Relaxed structures from a DFT study of these cases:
- a 2-atom Nb cluster on Ru(0001), with a full layer of H in fcc hollows
- a single Nb adatom on Ru(0001), with a full layer of H in fcc hollows
- a 3-atom Nb cluster on Ru(0001), with a full layer of H in fcc hollows
- a 4-atom Nb cluster on Ru(0001), with a full layer of H in fcc hollows
- a 5-atom Nb cluster on Ru(0001), with a full layer of H in fcc hollows
- a 6-atom Nb cluster on Ru(0001), with a full layer of H in fcc hollows

They can include metastable forms and reference structures, such as a clean host or a free molecule. Learned potentials proposed many of the starting structures, and made any amorphous part.

A slab (H16Nb3Ru64), relaxed in RPBE with the first 32 atoms held:
83
Lattice="10.788 0 0 -5.394 9.3427 0 0 0 25.9" pbc="T T F"
Ru -0.002 1.559 2
Ru 2.695 1.559 2
Ru 5.392 1.559 2
Ru 8.089 1.559 2
Ru -1.35 3.894 2
Ru 1.347 3.894 2
Ru 4.044 3.894 2
Ru 6.741 3.894 2
Ru -2.699 6.23 2
Ru -0.002 6.23 2
Ru 2.695 6.23 2
Ru 5.392 6.23 2
Ru -4.047 8.566 2
Ru -1.35 8.566 2
Ru 1.347 8.566 2
Ru 4.044 8.566 2
Ru 1.347 0.78 4.126
Ru 4.044 0.78 4.126
Ru 6.741 0.78 4.126
Ru 9.438 0.78 4.126
Ru -0.002 3.116 4.126
Ru 2.695 3.116 4.126
Ru 5.392 3.116 4.126
Ru 8.089 3.116 4.126
Ru -1.35 5.452 4.126
Ru 1.347 5.452 4.126
Ru 4.044 5.452 4.126
Ru 6.741 5.452 4.126
Ru -2.699 7.787 4.126
Ru -0.002 7.787 4.126
Ru 2.695 7.787 4.126
Ru 5.392 7.787 4.126
Ru -0.004 1.557 6.27
Ru 2.698 1.557 6.27
Ru 5.389 1.56 6.274
Ru 8.092 1.56 6.274
Ru -1.353 3.893 6.27
Ru 1.347 3.894 6.268
Ru 4.046 3.893 6.27
Ru 6.741 3.901 6.272
Ru -2.712 6.238 6.288
Ru -0.002 6.233 6.27
Ru 2.696 6.233 6.27
Ru 5.405 6.238 6.288
Ru -4.047 8.551 6.288
Ru -1.356 8.563 6.272
Ru 1.347 8.562 6.274
Ru 4.049 8.563 6.272
Ru 1.347 0.803 8.444
Ru 4.055 0.792 8.42
Ru 6.741 0.78 8.426
Ru 9.427 0.791 8.42
Ru 0.005 3.12 8.424
Ru 2.688 3.12 8.424
Ru 5.388 3.101 8.42
Ru 8.094 3.101 8.42
Ru -1.33 5.44 8.444
Ru 1.347 5.444 8.424
Ru 4.024 5.44 8.445
Ru 0.014 7.791 8.42
Ru 2.68 7.791 8.42
Ru 6.741 5.418 8.582
Ru -2.669 7.804 8.582
Ru 5.363 7.804 8.582
H 5.404 0.009 9.483
H 8.078 0.009 9.483
H 1.347 2.335 9.494
H 4.047 2.336 9.482
H 6.741 2.324 9.483
H 9.435 2.336 9.482
H -0.004 4.674 9.494
H 2.698 4.674 9.494
H 1.347 7.012 9.482
H 0.006 0.129 9.555
H 2.688 0.129 9.555
H -2.584 4.616 9.555
H 5.279 4.616 9.555
H -1.243 6.938 9.555
H 3.937 6.939 9.555
H -4.047 7.009 9.592
Nb -2.743 6.256 10.862
Nb 5.436 6.256 10.862
Nb -4.047 8.515 10.862

A slab (H16Nb3Ru64), relaxed in PBEsol with the first 32 atoms held:
83
Lattice="10.788 0 0 -5.394 9.3427 0 0 0 25.9" pbc="T T F"
Ru -0.002 1.559 2
Ru 2.695 1.559 2
Ru 5.392 1.559 2
Ru 8.089 1.559 2
Ru -1.35 3.894 2
Ru 1.347 3.894 2
Ru 4.044 3.894 2
Ru 6.741 3.894 2
Ru -2.699 6.23 2
Ru -0.002 6.23 2
Ru 2.695 6.23 2
Ru 5.392 6.23 2
Ru -4.047 8.566 2
Ru -1.35 8.566 2
Ru 1.347 8.566 2
Ru 4.044 8.566 2
Ru 1.347 0.78 4.126
Ru 4.044 0.78 4.126
Ru 6.741 0.78 4.126
Ru 9.438 0.78 4.126
Ru -0.002 3.116 4.126
Ru 2.695 3.116 4.126
Ru 5.392 3.116 4.126
Ru 8.089 3.116 4.126
Ru -1.35 5.452 4.126
Ru 1.347 5.452 4.126
Ru 4.044 5.452 4.126
Ru 6.741 5.452 4.126
Ru -2.699 7.787 4.126
Ru -0.002 7.787 4.126
Ru 2.695 7.787 4.126
Ru 5.392 7.787 4.126
Ru -0.006 1.559 6.217
Ru 2.7 1.559 6.217
Ru 5.39 1.56 6.218
Ru 8.092 1.56 6.218
Ru -1.353 3.891 6.217
Ru 1.347 3.894 6.219
Ru 4.046 3.891 6.217
Ru 6.741 3.899 6.218
Ru -2.713 6.238 6.232
Ru 0 6.234 6.217
Ru 2.694 6.234 6.217
Ru 5.407 6.238 6.232
Ru -4.047 8.549 6.231
Ru -1.354 8.564 6.218
Ru 1.347 8.563 6.218
Ru 4.048 8.564 6.218
Ru 1.347 0.806 8.336
Ru 4.057 0.793 8.318
Ru 6.741 0.78 8.318
Ru 9.425 0.793 8.318
Ru 0.006 3.12 8.321
Ru 2.688 3.12 8.322
Ru 5.388 3.098 8.318
Ru 8.094 3.098 8.318
Ru -1.327 5.438 8.337
Ru 1.347 5.443 8.322
Ru 4.021 5.438 8.337
Ru 0.016 7.792 8.318
Ru 2.678 7.793 8.318
Ru 6.741 5.408 8.449
Ru -2.661 7.809 8.449
Ru 5.354 7.809 8.449
H 5.405 0.009 9.359
H 8.077 0.009 9.36
H -0.006 0.134 9.419
H 2.7 0.134 9.419
H 1.347 2.335 9.372
H 4.051 2.333 9.36
H 6.741 2.323 9.359
H 9.431 2.333 9.36
H -2.586 4.603 9.419
H 5.281 4.603 9.419
H -0.003 4.674 9.372
H 2.697 4.674 9.372
H -1.233 6.946 9.419
H 3.927 6.947 9.419
H -4.047 7.009 9.4
H 1.347 7.017 9.36
Nb -2.75 6.259 10.66
Nb 5.443 6.26 10.66
Nb -4.047 8.507 10.66

A slab (H16Nb4Ru64, net moment 0.8 μB), relaxed in r2SCAN+rVV10 with the first 32 atoms held:
84
Lattice="10.788 0 0 -5.394 9.3427 0 0 0 25.9" pbc="T T F"
Ru -0.002 1.559 2
Ru 2.695 1.559 2
Ru 5.392 1.559 2
Ru 8.089 1.559 2
Ru -1.35 3.894 2
Ru 1.347 3.894 2
Ru 4.044 3.894 2
Ru 6.741 3.894 2
Ru -2.699 6.23 2
Ru -0.002 6.23 2
Ru 2.695 6.23 2
Ru 5.392 6.23 2
Ru -4.047 8.566 2
Ru -1.35 8.566 2
Ru 1.347 8.566 2
Ru 4.044 8.566 2
Ru 1.347 0.78 4.126
Ru 4.044 0.78 4.126
Ru 6.741 0.78 4.126
Ru 9.438 0.78 4.126
Ru -0.002 3.116 4.126
Ru 2.695 3.116 4.126
Ru 5.392 3.116 4.126
Ru 8.089 3.116 4.126
Ru -1.35 5.452 4.126
Ru 1.347 5.452 4.126
Ru 4.044 5.452 4.126
Ru 6.741 5.452 4.126
Ru -2.699 7.787 4.126
Ru -0.002 7.787 4.126
Ru 2.695 7.787 4.126
Ru 5.392 7.787 4.126
Ru -0.001 1.557 6.241
Ru 2.699 1.555 6.244
Ru 5.39 1.556 6.234
Ru 8.105 1.565 6.212
Ru -1.351 3.895 6.216
Ru 1.342 3.886 6.214
Ru 4.045 3.895 6.24
Ru 6.748 3.899 6.236
Ru -2.697 6.219 6.21
Ru 0.008 6.231 6.193
Ru 2.689 6.238 6.235
Ru 5.394 6.235 6.242
Ru -4.053 8.568 6.23
Ru -1.367 8.571 6.224
Ru 1.355 8.566 6.216
Ru 4.045 8.562 6.257
Ru 6.748 0.786 8.302
Ru 9.459 0.791 8.347
Ru 2.688 3.147 8.328
Ru 5.367 3.109 8.338
Ru 4.035 5.454 8.345
Ru -2.73 7.767 8.335
Ru 0.006 7.849 8.334
Ru 1.368 0.75 8.392
Ru 4.064 0.789 8.445
Ru -0.003 3.102 8.351
Ru 8.096 3.128 8.384
Ru -1.287 5.428 8.379
Ru 6.723 5.436 8.422
Ru 1.374 5.472 8.365
Ru 2.656 7.779 8.401
Ru 5.391 7.798 8.359
H 0.023 0.005 9.423
H 6.765 2.24 9.38
H 1.282 2.335 9.369
H -1.355 2.372 9.42
H 4.084 2.377 9.392
H 2.66 4.729 9.417
H 5.335 4.698 9.384
H 4.019 7.031 9.385
H 2.679 9.294 9.438
H 0.08 4.659 9.456
H 6.719 6.945 9.493
H 2.634 0.746 9.63
H 7.443 4.242 9.64
H -1.083 7.069 9.672
Nb -2.339 5.891 10.437
Nb 0.561 6.558 10.572
Nb -1.72 8.603 10.606
Nb 0.82 9.095 10.618
H 1.543 7.689 11.793
H 4.827 0.279 11.86

A slab (H16Nb4Ru64, net moment 0.8 μB), relaxed in r2SCAN+rVV10 with the first 32 atoms held:
84
Lattice="10.788 0 0 -5.394 9.3427 0 0 0 25.9" pbc="T T F"
Ru -0.002 1.559 2
Ru 2.695 1.559 2
Ru 5.392 1.559 2
Ru 8.089 1.559 2
Ru -1.35 3.894 2
Ru 1.347 3.894 2
Ru 4.044 3.894 2
Ru 6.741 3.894 2
Ru -2.699 6.23 2
Ru -0.002 6.23 2
Ru 2.695 6.23 2
Ru 5.392 6.23 2
Ru -4.047 8.566 2
Ru -1.35 8.566 2
Ru 1.347 8.566 2
Ru 4.044 8.566 2
Ru 1.347 0.78 4.126
Ru 4.044 0.78 4.126
Ru 6.741 0.78 4.126
Ru 9.438 0.78 4.126
Ru -0.002 3.116 4.126
Ru 2.695 3.116 4.126
Ru 5.392 3.116 4.126
Ru 8.089 3.116 4.126
Ru -1.35 5.452 4.126
Ru 1.347 5.452 4.126
Ru 4.044 5.452 4.126
Ru 6.741 5.452 4.126
Ru -2.699 7.787 4.126
Ru -0.002 7.787 4.126
Ru 2.695 7.787 4.126
Ru 5.392 7.787 4.126
Ru 0.002 1.564 6.217
Ru 2.709 1.57 6.212
Ru 5.392 1.558 6.215
Ru 8.096 1.567 6.191
Ru -1.346 3.885 6.235
Ru 4.042 3.895 6.242
Ru 6.731 3.895 6.214
Ru -2.699 6.231 6.241
Ru 0.004 6.229 6.243
Ru 2.695 6.223 6.229
Ru 5.391 6.236 6.244
Ru 4.04 8.55 6.224
Ru -4.051 8.564 6.234
Ru -1.343 8.57 6.237
Ru 1.337 8.573 6.208
Ru 1.344 3.898 6.258
Ru 1.354 0.784 8.3
Ru 9.493 0.757 8.335
Ru 2.715 3.129 8.346
Ru -1.35 5.444 8.345
Ru 6.765 5.431 8.328
Ru -2.719 7.768 8.337
Ru 2.66 7.77 8.332
Ru 4.06 0.777 8.391
Ru 6.754 0.849 8.378
Ru -0.031 3.084 8.401
Ru 5.379 3.122 8.352
Ru 8.122 3.128 8.363
Ru 1.357 5.445 8.361
Ru 4.029 5.488 8.396
Ru -0.024 7.775 8.416
Ru 5.412 7.802 8.447
H 2.631 0.078 9.376
H 1.295 2.339 9.435
H 4.075 2.313 9.422
H 0.008 4.639 9.385
H 5.356 4.617 9.368
H 8.12 4.614 9.415
H 2.712 4.693 9.424
H -1.359 6.946 9.384
H -3.991 7.022 9.394
H 6.774 2.417 9.458
H 1.287 7.027 9.494
H 4.658 6.561 9.644
H 8.278 0.213 9.708
H -0.717 9.021 9.653
Nb 1.217 9.055 10.424
Nb 0.192 0.829 10.617
Nb 8.665 1.887 10.576
Nb 3.89 8.217 10.596
H -0.659 2.158 11.804
H 5.349 8.704 11.847

A slab (H16Nb4Ru64, net moment 1.4 μB), relaxed in r2SCAN+rVV10 with the first 32 atoms held:
84
Lattice="10.788 0 0 -5.394 9.3427 0 0 0 25.9" pbc="T T F"
Ru -0.002 1.559 2
Ru 2.695 1.559 2
Ru 5.392 1.559 2
Ru 8.089 1.559 2
Ru -1.35 3.894 2
Ru 1.347 3.894 2
Ru 4.044 3.894 2
Ru 6.741 3.894 2
Ru -2.699 6.23 2
Ru -0.002 6.23 2
Ru 2.695 6.23 2
Ru 5.392 6.23 2
Ru -4.047 8.566 2
Ru -1.35 8.566 2
Ru 1.347 8.566 2
Ru 4.044 8.566 2
Ru 1.347 0.78 4.126
Ru 4.044 0.78 4.126
Ru 6.741 0.78 4.126
Ru 9.438 0.78 4.126
Ru -0.002 3.116 4.126
Ru 2.695 3.116 4.126
Ru 5.392 3.116 4.126
Ru 8.089 3.116 4.126
Ru -1.35 5.452 4.126
Ru 1.347 5.452 4.126
Ru 4.044 5.452 4.126
Ru 6.741 5.452 4.126
Ru -2.699 7.787 4.126
Ru -0.002 7.787 4.126
Ru 2.695 7.787 4.126
Ru 5.392 7.787 4.126
Ru 0.014 1.55 6.225
Ru 2.707 1.564 6.248
Ru 8.075 1.552 6.242
Ru -1.355 3.892 6.25
Ru 1.355 3.856 6.208
Ru 4.048 3.87 6.248
Ru 6.727 3.885 6.242
Ru -2.698 6.248 6.225
Ru 2.705 6.236 6.166
Ru 5.382 6.245 6.219
Ru -0.031 6.256 6.208
Ru 4.051 8.549 6.219
Ru -4.051 8.563 6.234
Ru -1.34 8.574 6.249
Ru 1.327 8.582 6.248
Ru 5.394 1.56 6.27
Ru 1.303 5.426 8.163
Ru 9.453 0.811 8.311
Ru -0.006 3.115 8.326
Ru 8.113 3.129 8.335
Ru -1.353 5.449 8.327
Ru 4.015 5.421 8.335
Ru 6.775 5.449 8.312
Ru 2.654 7.778 8.335
Ru 1.366 0.787 8.352
Ru 4.04 0.778 8.358
Ru -2.683 7.801 8.352
Ru 6.825 0.749 8.502
Ru 2.673 3.189 8.494
Ru 5.407 3.204 8.501
Ru 0.05 7.731 8.494
Ru 5.433 7.811 8.518
H 2.708 0.009 9.411
H 5.393 0.006 9.385
H 1.395 2.31 9.4
H 4.047 2.336 9.385
H 6.667 2.295 9.397
H 9.431 2.31 9.384
H -0.001 4.674 9.359
H 8.062 4.681 9.384
H 3.941 6.95 9.419
H -1.35 7.064 9.4
H 0.077 0.06 9.49
H -3.957 7.047 9.49
H 7.315 0.449 10.11
H 5.392 3.78 10.11
H 2.664 3.877 10.057
H 0.641 7.38 10.058
Nb 2.284 5.993 10.327
Nb 5.31 5.882 10.427
Nb 3.701 8.669 10.427
Nb 3.64 6.776 12.172

A slab (H16Nb4Ru64), relaxed in r2SCAN+rVV10 with the first 32 atoms held:
84
Lattice="10.788 0 0 -5.394 9.3427 0 0 0 25.9" pbc="T T F"
Ru -0.002 1.559 2
Ru 2.695 1.559 2
Ru 5.392 1.559 2
Ru 8.089 1.559 2
Ru -1.35 3.894 2
Ru 1.347 3.894 2
Ru 4.044 3.894 2
Ru 6.741 3.894 2
Ru -2.699 6.23 2
Ru -0.002 6.23 2
Ru 2.695 6.23 2
Ru 5.392 6.23 2
Ru -4.047 8.566 2
Ru -1.35 8.566 2
Ru 1.347 8.566 2
Ru 4.044 8.566 2
Ru 1.347 0.78 4.126
Ru 4.044 0.78 4.126
Ru 6.741 0.78 4.126
Ru 9.438 0.78 4.126
Ru -0.002 3.116 4.126
Ru 2.695 3.116 4.126
Ru 5.392 3.116 4.126
Ru 8.089 3.116 4.126
Ru -1.35 5.452 4.126
Ru 1.347 5.452 4.126
Ru 4.044 5.452 4.126
Ru 6.741 5.452 4.126
Ru -2.699 7.787 4.126
Ru -0.002 7.787 4.126
Ru 2.695 7.787 4.126
Ru 5.392 7.787 4.126
Ru 8.11 1.547 6.233
Ru -1.352 3.896 6.236
Ru 1.344 3.864 6.198
Ru 6.747 3.901 6.247
Ru -2.699 6.217 6.217
Ru 0.015 6.223 6.17
Ru 2.721 6.246 6.189
Ru -4.073 8.579 6.197
Ru -1.334 8.573 6.215
Ru 1.342 8.559 6.239
Ru 5.393 1.547 6.255
Ru -0.005 1.566 6.263
Ru 2.705 1.552 6.252
Ru 4.049 3.895 6.254
Ru 5.407 6.229 6.256
Ru 4.035 8.567 6.273
Ru 1.381 5.427 8.217
Ru 1.336 0.789 8.35
Ru 5.381 3.115 8.322
Ru -2.697 7.79 8.263
Ru 4.064 0.756 8.39
Ru 9.46 0.779 8.355
Ru 6.723 0.865 8.418
Ru 2.695 3.109 8.361
Ru 8.076 3.12 8.352
Ru 0.011 3.156 8.438
Ru -1.314 5.503 8.388
Ru 4.023 5.478 8.354
Ru -0.025 7.738 8.432
Ru 2.68 7.766 8.422
Ru 5.389 7.798 8.354
Ru 6.782 5.439 8.461
H 4.008 2.322 9.386
H 1.335 2.354 9.419
H 2.681 4.679 9.402
H 5.335 4.769 9.371
H 4.037 7.013 9.418
H -5.366 9.337 9.416
H -2.652 9.283 9.412
H -1.358 2.467 9.501
H -3.97 6.973 9.461
H 2.664 9.252 9.457
H 7.254 4.003 9.668
H 6.405 1.297 10.026
Nb 0.726 8.636 10.445
Nb -1.694 4.45 10.528
Nb 0.636 5.752 10.462
Nb -1.872 7.258 10.537
H 1.38 7.198 11.542
H -0.817 8.453 11.608
H -0.131 4.406 11.654
H -2.38 5.83 11.712

A slab (H16Nb4Ru64, net moment 1.1 μB), relaxed in r2SCAN+rVV10 with the first 32 atoms held:
84
Lattice="10.788 0 0 -5.394 9.3427 0 0 0 25.9" pbc="T T F"
Ru -0.002 1.559 2
Ru 2.695 1.559 2
Ru 5.392 1.559 2
Ru 8.089 1.559 2
Ru -1.35 3.894 2
Ru 1.347 3.894 2
Ru 4.044 3.894 2
Ru 6.741 3.894 2
Ru -2.699 6.23 2
Ru -0.002 6.23 2
Ru 2.695 6.23 2
Ru 5.392 6.23 2
Ru -4.047 8.566 2
Ru -1.35 8.566 2
Ru 1.347 8.566 2
Ru 4.044 8.566 2
Ru 1.347 0.78 4.126
Ru 4.044 0.78 4.126
Ru 6.741 0.78 4.126
Ru 9.438 0.78 4.126
Ru -0.002 3.116 4.126
Ru 2.695 3.116 4.126
Ru 5.392 3.116 4.126
Ru 8.089 3.116 4.126
Ru -1.35 5.452 4.126
Ru 1.347 5.452 4.126
Ru 4.044 5.452 4.126
Ru 6.741 5.452 4.126
Ru -2.699 7.787 4.126
Ru -0.002 7.787 4.126
Ru 2.695 7.787 4.126
Ru 5.392 7.787 4.126
Ru -0.017 1.534 6.226
Ru 5.407 1.534 6.226
Ru -1.36 3.901 6.191
Ru 1.361 3.92 6.226
Ru 4.029 3.92 6.226
Ru 6.75 3.9 6.19
Ru -2.698 6.218 6.191
Ru -4.076 8.565 6.226
Ru -1.322 8.565 6.226
Ru 8.089 1.532 6.25
Ru 2.695 1.559 6.266
Ru 0.021 6.243 6.25
Ru 2.696 6.242 6.268
Ru 5.369 6.244 6.25
Ru 1.357 8.56 6.268
Ru 4.033 8.56 6.268
Ru 0.028 3.099 8.235
Ru 5.363 3.099 8.233
Ru -2.699 7.821 8.235
Ru 1.357 0.786 8.332
Ru 4.034 0.786 8.332
Ru 2.695 3.105 8.332
Ru 8.089 3.094 8.331
Ru -1.331 5.463 8.333
Ru 6.721 5.463 8.331
Ru 2.695 7.787 8.379
Ru 6.732 0.863 8.487
Ru 9.446 0.863 8.487
Ru 1.28 5.403 8.485
Ru 4.111 5.403 8.487
Ru -0.077 7.753 8.485
Ru 5.468 7.753 8.487
H 8.089 0.014 9.406
H 1.331 2.346 9.368
H 4.059 2.346 9.368
H 8.087 4.672 9.403
H 2.695 4.778 9.41
H 1.336 7.003 9.406
H 4.054 7.003 9.406
H -2.699 9.326 9.368
H 0.089 9.292 9.41
H 5.301 9.292 9.41
H 6.714 1.604 10.024
H 9.465 1.603 10.025
H 0.645 5.014 10.022
H 4.743 5.017 10.025
H -0.731 7.398 10.021
H 6.117 7.4 10.026
Nb -1.14 3.769 10.349
Nb 6.524 3.771 10.349
Nb -2.703 6.475 10.35
Nb 8.082 4.672 12.097

A slab (H16Nb4Ru64), relaxed in RPBE with the first 32 atoms held:
84
Lattice="10.788 0 0 -5.394 9.3427 0 0 0 25.9" pbc="T T F"
Ru -0.002 1.559 2
Ru 2.695 1.559 2
Ru 5.392 1.559 2
Ru 8.089 1.559 2
Ru -1.35 3.894 2
Ru 1.347 3.894 2
Ru 4.044 3.894 2
Ru 6.741 3.894 2
Ru -2.699 6.23 2
Ru -0.002 6.23 2
Ru 2.695 6.23 2
Ru 5.392 6.23 2
Ru -4.047 8.566 2
Ru -1.35 8.566 2
Ru 1.347 8.566 2
Ru 4.044 8.566 2
Ru 1.347 0.78 4.126
Ru 4.044 0.78 4.126
Ru 6.741 0.78 4.126
Ru 9.438 0.78 4.126
Ru -0.002 3.116 4.126
Ru 2.695 3.116 4.126
Ru 5.392 3.116 4.126
Ru 8.089 3.116 4.126
Ru -1.35 5.452 4.126
Ru 1.347 5.452 4.126
Ru 4.044 5.452 4.126
Ru 6.741 5.452 4.126
Ru -2.699 7.787 4.126
Ru -0.002 7.787 4.126
Ru 2.695 7.787 4.126
Ru 5.392 7.787 4.126
Ru -1.359 3.9 6.237
Ru 6.749 3.899 6.236
Ru -2.699 6.22 6.237
Ru -0.016 1.536 6.272
Ru 5.406 1.536 6.272
Ru 8.089 1.535 6.303
Ru 2.695 1.559 6.317
Ru 1.359 3.918 6.272
Ru 4.031 3.918 6.272
Ru 0.019 6.242 6.304
Ru 2.695 6.24 6.321
Ru 5.372 6.242 6.304
Ru -4.074 8.565 6.273
Ru -1.323 8.565 6.272
Ru 1.356 8.561 6.32
Ru 4.035 8.561 6.321
Ru 0.02 3.104 8.314
Ru 5.371 3.104 8.313
Ru -2.699 7.812 8.314
Ru 1.352 0.783 8.422
Ru 4.038 0.783 8.422
Ru 2.695 3.11 8.422
Ru 8.089 3.098 8.43
Ru -1.335 5.46 8.432
Ru 6.725 5.46 8.43
Ru 2.695 7.787 8.467
Ru 6.727 0.855 8.609
Ru 9.451 0.855 8.609
Ru 1.289 5.403 8.608
Ru 4.102 5.403 8.609
Ru -0.073 7.762 8.608
Ru 5.464 7.762 8.609
H 8.089 0.005 9.539
H 1.328 2.348 9.466
H 4.062 2.348 9.466
H 8.088 4.673 9.544
H 1.343 7.007 9.539
H 4.047 7.007 9.539
H -2.699 9.323 9.466
H 2.695 4.766 9.56
H 0.079 9.298 9.56
H 5.311 9.298 9.56
H 6.72 1.604 10.159
H 9.457 1.603 10.16
H 0.642 5.022 10.158
H 4.746 5.023 10.161
H -0.726 7.392 10.157
H 6.114 7.393 10.16
Nb -1.128 3.764 10.492
Nb 6.516 3.765 10.492
Nb -2.701 6.487 10.493
Nb 8.085 4.672 12.254

A slab (H16Nb4Ru64), relaxed in PBEsol with the first 32 atoms held:
84
Lattice="10.788 0 0 -5.394 9.3427 0 0 0 25.9" pbc="T T F"
Ru -0.002 1.559 2
Ru 2.695 1.559 2
Ru 5.392 1.559 2
Ru 8.089 1.559 2
Ru -1.35 3.894 2
Ru 1.347 3.894 2
Ru 4.044 3.894 2
Ru 6.741 3.894 2
Ru -2.699 6.23 2
Ru -0.002 6.23 2
Ru 2.695 6.23 2
Ru 5.392 6.23 2
Ru -4.047 8.566 2
Ru -1.35 8.566 2
Ru 1.347 8.566 2
Ru 4.044 8.566 2
Ru 1.347 0.78 4.126
Ru 4.044 0.78 4.126
Ru 6.741 0.78 4.126
Ru 9.438 0.78 4.126
Ru -0.002 3.116 4.126
Ru 2.695 3.116 4.126
Ru 5.392 3.116 4.126
Ru 8.089 3.116 4.126
Ru -1.35 5.452 4.126
Ru 1.347 5.452 4.126
Ru 4.044 5.452 4.126
Ru 6.741 5.452 4.126
Ru -2.699 7.787 4.126
Ru -0.002 7.787 4.126
Ru 2.695 7.787 4.126
Ru 5.392 7.787 4.126
Ru -0.014 1.541 6.221
Ru 5.405 1.54 6.221
Ru 8.089 1.537 6.238
Ru 2.695 1.559 6.25
Ru -1.36 3.9 6.191
Ru 1.356 3.914 6.221
Ru 4.034 3.915 6.221
Ru 6.75 3.9 6.191
Ru -2.699 6.219 6.191
Ru 0.017 6.241 6.238
Ru 5.373 6.241 6.238
Ru -4.069 8.564 6.222
Ru -1.328 8.564 6.221
Ru 2.695 6.241 6.256
Ru 1.356 8.56 6.255
Ru 4.035 8.56 6.256
Ru 0.028 3.099 8.242
Ru 5.363 3.099 8.242
Ru -2.699 7.821 8.242
Ru 1.357 0.786 8.32
Ru 4.034 0.786 8.32
Ru 2.695 3.105 8.32
Ru 8.089 3.088 8.335
Ru -1.326 5.466 8.335
Ru 6.716 5.466 8.334
Ru 6.731 0.849 8.438
Ru 9.447 0.85 8.438
Ru 1.292 5.409 8.438
Ru 4.099 5.409 8.438
Ru -0.066 7.761 8.438
Ru 2.695 7.787 8.36
Ru 5.457 7.761 8.438
H 8.089 0.014 9.384
H 1.337 2.343 9.359
H 4.053 2.343 9.359
H 8.089 4.673 9.39
H 2.695 4.767 9.388
H 1.336 7.003 9.384
H 4.054 7.003 9.384
H -2.699 9.333 9.359
H 0.08 9.297 9.388
H 5.31 9.297 9.388
H 6.749 1.633 9.959
H 9.429 1.632 9.96
H 0.602 5.032 9.958
H 4.785 5.033 9.96
H -0.738 7.353 9.958
H 6.126 7.355 9.96
Nb -1.148 3.776 10.341
Nb 6.536 3.777 10.342
Nb -2.701 6.465 10.342
Nb 8.086 4.673 12.066

A slab (H16Nb5Ru64, net moment 1 μB), relaxed in r2SCAN+rVV10 with the first 32 atoms held:
85
Lattice="10.788 0 0 -5.394 9.3427 0 0 0 25.9" pbc="T T F"
Ru -0.002 1.559 2
Ru 2.695 1.559 2
Ru 5.392 1.559 2
Ru 8.089 1.559 2
Ru -1.35 3.894 2
Ru 1.347 3.894 2
Ru 4.044 3.894 2
Ru 6.741 3.894 2
Ru -2.699 6.23 2
Ru -0.002 6.23 2
Ru 2.695 6.23 2
Ru 5.392 6.23 2
Ru -4.047 8.566 2
Ru -1.35 8.566 2
Ru 1.347 8.566 2
Ru 4.044 8.566 2
Ru 1.347 0.78 4.126
Ru 4.044 0.78 4.126
Ru 6.741 0.78 4.126
Ru 9.438 0.78 4.126
Ru -0.002 3.116 4.126
Ru 2.695 3.116 4.126
Ru 5.392 3.116 4.126
Ru 8.089 3.116 4.126
Ru -1.35 5.452 4.126
Ru 1.347 5.452 4.126
Ru 4.044 5.452 4.126
Ru 6.741 5.452 4.126
Ru -2.699 7.787 4.126
Ru -0.002 7.787 4.126
Ru 2.695 7.787 4.126
Ru 5.392 7.787 4.126
Ru -0.007 1.559 6.228
Ru 2.696 1.56 6.224
Ru 5.392 1.56 6.225
Ru 8.094 1.558 6.23
Ru -1.351 3.901 6.222
Ru 1.347 3.896 6.228
Ru 4.045 3.895 6.223
Ru 6.74 3.896 6.228
Ru -2.701 6.227 6.223
Ru 0.001 6.227 6.224
Ru 2.691 6.23 6.222
Ru 5.397 6.23 6.222
Ru -4.046 8.57 6.223
Ru -1.351 8.569 6.23
Ru 1.346 8.571 6.223
Ru 4.042 8.566 6.248
Ru 4.043 0.802 8.344
Ru 2.72 3.13 8.332
Ru 5.371 3.129 8.336
Ru 1.342 5.442 8.339
Ru 4.045 5.429 8.323
Ru 6.747 5.445 8.339
Ru -1.352 5.465 8.331
Ru 1.356 0.8 8.367
Ru 6.729 0.802 8.373
Ru 9.44 0.795 8.402
Ru -0.004 3.12 8.382
Ru 8.097 3.117 8.395
Ru -2.693 7.776 8.367
Ru -0.012 7.775 8.371
Ru 2.679 7.755 8.405
Ru 5.408 7.758 8.399
H 4.041 2.338 9.403
H 1.353 2.503 9.42
H 6.744 2.489 9.43
H 0.015 4.686 9.378
H 2.697 4.668 9.38
H 5.393 4.673 9.381
H 8.072 4.688 9.381
H 1.266 6.937 9.44
H 4.044 6.905 9.387
H -3.973 6.962 9.44
H -1.355 7.017 9.403
H -2.577 9.317 9.418
H -0.165 9.316 9.425
H 8.161 0.009 9.493
H 10.72 0.014 9.496
H -1.363 2.843 9.635
Nb 1.34 8.693 10.626
Nb 0.001 1.576 10.737
Nb 8.133 1.552 10.744
Nb -4.074 8.703 10.669
Nb 4.049 8.393 10.751
